Simulation summary

r2SCAN+rVV10//rev-vdW-DF2 gives O2 on Ir(111) with 2.5 Me-amd nm⁻² preadsorbed (1.61 nm² cell, Me-amd: N,N'-dimethylacetamidinate) (remark: the same calculation in rev-vdW-DF2 missed its lab check on clean surfaces; an adsorbed state may be short-lived; the clean surface's cell may differ in width) an adsorption energy penalty vs. the clean surface (positive = weaker binding) of -0.32 eV.